Calculated properties

r²SCAN run on GaLaO6SrTi (space group R3), (02-21) slab finished: γ_surf = 1.2 J/m²
r2SCAN+rVV10 run on Cs2LiScCl6 (space group Fm-3m) finished: self-trapping energy of the hole polaron = 0.72 eV, separation between the STH level and the top of the valence band = 2.42 eV
GGA-PBEsol run on ZrGeO4 (space group I41/a) finished: volumetric mass density = 6.06 g/cc, energy above the convex hull of competing phases = -8 meV atom⁻¹
r²SCAN run on Al4Ga6Mg3P16Sn3 (space group P-43n) finished: formation enthalpy = -0.5 eV per atom